Simulation summary

Rh/NiSi(010) (single adatom, clean surface, Pnma setting with b shortest); r²SCAN+rVV10 (remark: this method missed its lab check on barriers; the thin slab distorts; the surface is metastable, as it has a lower form); hopping diffusion barrier in the second easiest direction 3.013 eV
a single Mo adatom on bare GaN(10-10); HSE06//r²SCAN+rVV10 (remark: the same calculation in r2SCAN+rVV10 missed its lab check on barriers; the adatom is metastable, as it's lower once it enters or rearranges the surface; assumes that the spin changes freely along the path); hopping diffusion barrier in the second easiest direction 1.414 eV
isolated Cu adatom on H-terminated Si(100)-(2×1) (one H per dimer atom); rev-vdW-DF2 (remark: the same calculation in r2SCAN+rVV10 missed its lab check on barriers; the adatom is metastable, as it's lower once it enters or rearranges the surface; it may sink or react before it hops; it has partly or wholly broken a bond of the surface); hopping diffusion barrier in the second easiest direction 0.633 eV
lone As ad-atom directly on InAs(110), with no layer in between; GGA-PBEsol (remark: the same calculation in r2SCAN+rVV10 missed its lab check on barriers); hopping diffusion barrier in the second easiest direction 0.879 eV
single Co adatom on bare α-quartz SiO2(0001), closed by siloxane bridges; r²SCAN+rVV10 (remark: this method missed its lab check on barriers; a lower route may have been missed; the saddle is unconfirmed); hopping diffusion barrier in the second easiest direction 0.154 eV
single Mo adatom on Ta(110) with Bi in a quarter of its top layer; RPBE (remark: not checked against measurements; the search for paths was incomplete; a lower route may have been missed; the adatom is metastable, as it's lower once it enters or rearranges the surface; it may sink or react before it hops; the adatom is partly embedded, or the surface buckles under it; probably depends on the cell's size; the added element's arrangement is assumed); hopping diffusion barrier in the second easiest direction 0.899 eV
lone Ir ad-atom directly on InP(110), with no layer in between; r²SCAN+rVV10 (remark: this method missed its lab check on barriers; the adatom is metastable, as it's lower once it enters or rearranges the surface; it may sink or react before it hops; it lies within the top layers, so is no ordinary adatom); hopping diffusion barrier in the second easiest direction 1.740 eV